Computed values

tetragonal Cd$_{5}$SeS$_{4}$ (space group No. 119) was studied in r2SCAN+rVV10, where its binding energy of a hydrogen-like donor equals 24.4 meV, its orbital radius of a hydrogen-like donor equals 32.3 Å and its static permittivity that screens a point charge equals 9.1.

A (10-11)-oriented surface of hexagonal In$_{2}$SeS$_{2}$ (space group No. 169) was studied in r²SCAN, where its surface energy equals 0.4 J/m².

Within r²SCAN, a neutral O vacancy in RaNb8O14 (space group Pbam) is found to have a change of the net moment by a vacancy of 1.01 μB.

Fe2TiO5 (space group C2/c) was studied in r²SCAN, where its formation energy equals -2.3 eV per atom. Measurements on Fe2TiO5 (pseudobrookite, Cmcm) find a formation enthalpy of -1753.5 kJ/mol (298 K).

Within PBE0, rhombohedral NiSi$_{16}$N$_{31}$ (space group No. 146) is found to have a density of 4.40 g/cm³ and an energy above competing phases of 504 meV/atom.

tetragonal Er$_{4}$GeSe$_{3}$ (space group No. 139) was studied in r2SCAN+rVV10, where its bulk modulus equals 88 GPa.

tetragonal YGeO (space group No. 129) was studied in r²SCAN, where its formation energy equals -2.3 eV per atom.

tetragonal ThScRh$_{8}$B$_{8}$ (thorium scandium rhodium boride) (space group No. 115) was studied in r²SCAN, where its density equals 9.39 g/cm³, its energy above competing phases equals 60 meV/atom, its cohesive energy equals 6.32 eV/atom and its states at Fermi level equals 0.39 per eV per atom.

Within r²SCAN, the (0001) surface of SrLaNi8B2 (space group P6/mmm) (no spin) is found to have a surface energy of 1.8 J/m².

Within r²SCAN, orthorhombic Ba$_{2}$Pd intermetallic (space group No. 62) is found to have a formation energy of -0.4 eV per atom.

NdNi2Al5 (space group Immm) was studied in r2SCAN, from the Fermi surface, where its mean plasma frequency equals 4.97 eV.

Within r2SCAN+rVV10, orthorhombic Sc$_{7}$Ag$_{2}$Te$_{2}$ (scandium silver telluride) (space group No. 44) is found to have a formation energy of -0.6 eV per atom.

Within HSE06, rhombohedral YAuO$_{2}$ (yttrium gold oxide) (space group No. 166) is found to have a calculated band gap of 3.6 eV.

Within r2SCANh, chalcopyrite cadmium germanium phosphide (space group No. 122) is found to have a formation energy of -0.2 eV per atom. In the lab, it shows a formation enthalpy of -97.2 kJ/mol.

Within HSE06 with spin-orbit coupling where it matters, over all directions, Mg5ZnO6 (space group C2/m) is found to have a mean electron effective mass of 0.35 electron masses.

tetragonal CdGa$_{2}$SnN$_{4}$ (cadmium gallium tin nitride) (space group No. 121) was studied in r²SCAN, where its net magnetic moment equals 0.0 μB per atom.

tetragonal Ti$_{2}$Ni$_{2}$Sn intermetallic (space group No. 136) was studied in r²SCAN, where its volume equals 15 Å³ per atom.

Within GGA-PBEsol, tetragonal Ba$_{2}$V$_{5}$O$_{9}$ (barium vanadium oxide) (space group No. 123) is found to have a bulk modulus of 207 GPa.

monoclinic ferric arsenate was studied in HSE06, where its calculated band gap equals 4.1 eV.

Within r2SCAN+rVV10, a (11-20)-oriented surface of 10H-silicon carbide (space group No. 156) is found to have an ionization potential of 5.6 eV. Experimentally, SiC (cubic, F-43m) has an ionisation energy of 7 eV (photoemission threshold).

Within r2SCAN+rVV10, without spin-orbit coupling, over all directions, tetragonal RaInAlSe$_{4}$ (radium indium aluminum selenide) (space group No. 125) is found to have a mean electron effective mass of 0.33 electron masses.

CaLa3Te4 (space group Cmmm) was studied in r2SCAN+rVV10, where its bulk modulus equals 55 GPa.

Within r2SCANh, orthorhombic SrMg$_{40}$Zn$_{7}$N$_{32}$ (strontium magnesium zinc nitride) (space group No. 44) is found to have a calculated band gap with spin-orbit coupling of 1.88 eV, a density of 3.31 g/cm³ and an energy above competing phases of 134 meV/atom.

Within r²SCAN, a (30-1)-oriented surface of monoclinic Be$_{2}$Si$_{2}$As$_{3}$P (space group No. 5) is found to have an adsorption energy of whole H2 in r2SCAN of -0.07 eV.

monoclinic dimolybdenum trisulfide (space group No. 11) was studied in r2SCAN+rVV10, where its bulk modulus equals 112 GPa.

Within r2SCAN+rVV10, Ga11TiSe30 (space group P1) is found to have a density of 5.01 g/cm³, an energy above competing phases of 54 meV/atom and a cohesive energy of 3.33 eV/atom.

Within r²SCAN, orthorhombic Sr$_{2}$Ni$_{9}$Sb (strontium nickel antimonide) (space group No. 65) is found to have an energy of the cheapest swap of two unlike atoms of 0.08 eV.

orthorhombic Sc$_{3}$Te (scandium telluride) (space group No. 63) was studied in GGA-PBEsol, where its volume equals 23 Å³ per atom.

Within r²SCAN, tetragonal CsMn$_{2}$P$_{2}$ (cesium manganese phosphide) (space group No. 139) is found to have a shear modulus of 23 GPa and a Young's modulus of 56 GPa.

Within the study of doping limits (r2SCAN+rVV10, against HSE06's band edges), cadmium telluride is found to have a p-type doping limit above the valence-band top of -0.25 eV, a n-type doping limit below the conduction-band bottom of -0.28 eV and a lower doping limit of -0.28 eV.

Within r²SCAN, the (011) surface of KNd2NbO6 (space group P21/c) is found to have a surface energy of 0.8 J/m².

Within r²SCAN, a (10-14)-oriented surface of rhombohedral Zr$_{3}$ON (space group No. 148) is found to have a surface energy of 2.0 J/m².